Simulation summary

LDA run on CoNi3Al2 (space group Pmmm), spins parallel finished: maximum local spin moment = 1.214 μB
mBEEF run on Na2PdNiO4 (space group P2/m, #10), up-up-down magnetic order finished: maximum local spin moment = 1.628 μB, energy measured from the state obtained with initially parallel spins = 1.138 meV per Ni atom
mBJ run on H4MnO2Cl2 (space group C2/m, #12) (remark: not the ground state) finished: maximum local spin moment = 4.533 μB
r2SCAN+rVV10 run on OsS2I12 (space group C2/m, #12) finished: maximum local spin moment = 1.353 μB
r2SCAN run on rutile VO2 (space group P42/mnm, #136), moments aligned ↑↑↓↓ finished: maximum local spin moment = 0.975 μB, relative energy (FM start = 0) = 93.27 meV per V atom
r2SCAN run on VCuO2 (space group P63/mmc, #194), fixed ScCuO2 cell finished: maximum local spin moment = 1.891 μB
r2SCAN run on Tl2LiTiCl6 (space group P-3m1, #164), fixed K2LiTiCl6 cell finished: maximum local spin moment = 0.851 μB
PBEsol run on Na2ScCrSe4 (space group P2/m, #10), up-up-down magnetic order finished: maximum local spin moment = 2.905 μB, energy relative to the ferromagnetically initialized state = 8.722 meV per Cr atom